{"formula": "ordered NiMo0.75W0.25O4", "sg": "C2", "xc": "GGA-PBEsol", "magnetization M [Bohr magnetons per atom]": 0.33}
{"formula": "SnPTe3", "sg": "Pm", "case": "Pm configuration, 67% heteroatomic pairs", "experiment": "SnPTe3 (phase not stated): density = 6.18 g/cm³", "xc": "r²SCAN", "density ρ [g/cm^3]": 5.639, "average nearest-neighbor distance [angstrom]": 2.771}